Calculated properties

At the r²SCAN+rVV10 level, the reaction Si-O + HBr → Si-Br + H-O of one molecule with one Si-O bond in bond-switch-generated a-SiO2 of normal density (at one 1.62 Å bond picked for a low transition state, with the attacked Si bonded to 4 O, and the leaving O to 2 Si at an angle of 122° to the bond, before the molecule comes) (remark: the glass is a bond-switching model) shows a QTAIM charge of the attacked Si center of 3.26 e and a Bader effective charge of the departing O atom of -1.61 e.

At the r²SCAN+rVV10 level, the reaction Si-O + H2S → Si-SH + H-O of one molecule with one Si-O bond in amorphous SiOCN with 11 at.% H (Si40O40N18C10H14 model) (at one 1.62 Å bond picked as typical, with the attacked Si bonded to 3 O and 1 N, and the leaving O to 2 Si at an angle of 120° to the bond, at the transition state) (remark: the glass is a bond-switching model; the attacked bond doesn't fully break) shows a QTAIM charge of the attacked Si center of 3.14 e, a Bader effective charge of the departing O atom of -1.57 e, a Bader charge on the S atom of the molecule of -0.56 e and a net Bader charge on the transferring H of 0.66 e.